Task: estimate the HISS result for Si on Zn's site near the interface of amorphous Al2O3 on ZnO(11-20) (2.4 Å into the ZnO from interface 1) (remark: one site in one model; shallow levels aren't counted).
Answer: q (E_VBM ≤ EF ≤ E_CBM, ZnO) 2 e